A Hf dopant on a W site (Hf_W) (site 2 of 3) in Ta₂NbW₃C₆ (space group Cm, #8) (1 in 6) was studied in MS-PBEl (remark: doubtful: it includes the strain energy of another functional's geometry), where its substitution energy equals 0.28 eV.
Within TM, a Cl dopant on an O site (Cl_O) (site 2 of 6) in NbTi₃O₈ (space group Pmm2, #25) (1 in 16) (remark: doubtful: it includes the strain energy of another functional's geometry) is found to have a substitution energy of 2.53 eV.
Within MACE-MPA-0 (machine-learned potential), a Pt dopant on a Cu site (Pt_Cu) (next to 3 Ga and 6 La) in LaCuGa (space group P31m, #157) (1 in 18) is found to have a substitution energy of -1.96 eV.
Within PET-MAD-S 1.6 (machine-learned potential), Cs substituting for Rb in RbH3O2 (space group Cmc21) (1 in 6) is found to have a substitution energy of 0.07 eV.
A Mn dopant on a Ti site (Mn_Ti) in TiAl₂ (space group P6₃/mmc, #194) (1 in 12) was studied in DFT-LDA (remark: doubtful: it includes the strain energy of another functional's geometry), where its substitution energy equals 1.80 eV.
Within DFT (PBEsol), an Y dopant on a La site (Y_La) in LaPd₂Sb₂ (space group Cmme, #67) (1 in 6) is found to have a substitution energy of 0.85 eV.
Within r2SCAN meta-GGA, a Si dopant on an Al site (Si_Al) in α-cristobalite aluminium orthophosphate (1 in 4) is found to have a substitution energy of 5.25 eV.
Within BEEF-vdW, a Sr dopant on a La site (Sr_La) (13-fold site) in Mg₃La₄Y (space group P4/mmm, #123) (1 in 16) (remark: doubtful: it includes the strain energy of another functional's geometry) is found to have a substitution energy of 0.43 eV.